Computed values

Calculations on In3GaAlN5 (R3m) with PET-OMAD-S (machine-learned potential) yield a formation energy of -0.34 eV/atom.

Calculations on AuCuPdZn (Pmmm) with DFT-PBEsol yield a bulk modulus of 170 GPa.